Computed values

| crystal | space group | functional | formation energy from the elements [eV/atom] |
|---|---|---|---|
| hexagonal HfTiN2 | P6_3/mmc | r²SCAN | -1.88 |
| BaCuInS3 | Cmcm | vdW-DF3-opt2 | -1.08 |
| trigonal Sc6ZrTe9 | P-31m | PBEsol | -1.17 |
| tetragonal KNaTaWO6 | P4bm | r²SCAN | -2.59 |
| Ca2GeSe4 | Pnma | r²SCAN | -1.46 |
| Ac2OTe4 | Amm2 | vdW-DF3-opt2 | -1.68 |
| monoclinic Pb6TiO8 | P2_1/c | SCAN | -1.53 |
| trigonal Hf2NbC3 | P-3m1 | r²SCAN | -0.95 |